Simulation summary

Crystal & Space group & System & Functional & Remark & Result \\
\hline
TaSnSe2 & P63/mmc & neutral B interstitial, 32-atom cell, from the pure elements & DFT-r2SCAN & doubtful: the cells may differ in a second way, such as a distortion that only some of them made, so their differences needn't come from the stated change & formation energy 2.4 eV \\
Mg$_{2}$Cu$_{3}$P & P6$_{3}$/mmc & (10$\bar{1}$0) slab, t$_{film}$ = 12.9 Å & HISS & doubtful: it includes the strain energy of another functional's geometry & surface energy 1.0 J/m2 \\
Mg2HgZn5S8 & P3m1 & Br substituting for S (site 3 of 8), 1 in 24 & DFT-r2SCAN & - & computed widest gap near the Fermi level 1.125 eV; computed gap between filled and empty levels 0.000 eV \\
Mg$_{4}$La$_{5}$Al & P4/mmm & (110) slab, t$_{film}$ = 8.2 Å & PET-OMat-S (machine-learned potential) & - & surface energy 0.7 J/m2 \\
MgLa2Si2 & P4/mbm & Ce substituting for La, 1 in 12 & DFT-PBEsol & - & density of states within about 0.4 eV of the Fermi level 0.768 states/eV per atom; spin polarisation near the Fermi level 14.44 %; net spin moment of the cell 0.337 μB; largest spin moment on one atom 0.354 μB \\
Rb$_{2}$PdH$_{2}$ & I4/mmm & (001) slab, t$_{film}$ = 12.7 Å & HISS & - & electron affinity 0.5 eV \\
Ge$_{5}$Si & C2/m & - & DFT-PBEsol & - & lowest optical phonon at the zone centre (negative if imaginary) 59.51 cm⁻¹ \\
ordered Sc$_{0.2}$In$_{0.6}$Ga$_{0.2}$N & R3m & tin dopant on an indium site (Sn$_\text{In}$) (site 1 of 3), substituted fraction x = 1/9 & AM05 & doubtful: it includes the strain energy of another functional's geometry & substitution energy 0.3 eV \\